First-principles data

Crystal  Space group  Method  Largest local moment [Bohr magnetons]  Spontaneous magnetization [T]  Absolute spin polarisation at the Fermi level [%]  Energy change from FM to the most stable non-FM ordering [meV per magnetic atom]
Pt₃AuO₆  Cmmm  r2SCAN  0.39  0.08  17  4.2